## adsorbate-free bixbyite Y₂O₃(111), etch step HCl(g) → Cl (on 3 Y) + H (on 1 O) (HCl splitting its H-Cl bond, starting over Y and O), supercell cross-section 1.94 nm²
rev-vdW-DF2//r2SCAN+rVV10 results
remark: not checked against measurements
product energy minus the sum of the isolated reactant energies: -3.22 eV

## SiH₄* → SiH₃* + H* on the Si-terminated tetragonal WSi₂(112) surface
rev-vdW-DF2 results
d(Si–H) at the transition state for the bond being cleaved: 1.80 Å
magnitude of the imaginary vibrational wavenumber at the saddle point, slab kept rigid: 157 cm⁻¹
total net Bader charge of the adsorbed species in the TS geometry: -0.34 e
zero-point energy correction to the forward activation energy: -0.04 eV

## [Cr(C₂H₆O₇P₂)(H₂O)₄]+ (solvent: water), octahedral, quartet, ligand bound by 2 phosphoryl O, protonated at alcohol O and phosphoryl O ×2; ligand, in any protonation state: 1-hydroxyethane-1,1-diphosphonate
ωB97M-V/SMD//B3LYP-D4 with no outer waters results
E(HOMO): -10.166 eV
LUMO energy (may be a diffuse state): 0.092 eV
implicit-solvent free energy of solvation: -499.0 kJ mol⁻¹
dipole moment relative to the centre of mass: 25.75 D

## ZrCl₄ sublimation as Zr₂Cl₈ vapor (2 formula units per gas molecule), polymeric chains, space group P2/c, 2 formula units in the primitive cell
rev-vdW-DF2 results
remark: this method missed its lab check on differences between like compounds; this functional's sublimation energies depend on the pseudopotentials
static-lattice sublimation energy: 166.6 kJ mol⁻¹
solid-to-gas enthalpy change at 298 K: 161.9 kJ mol⁻¹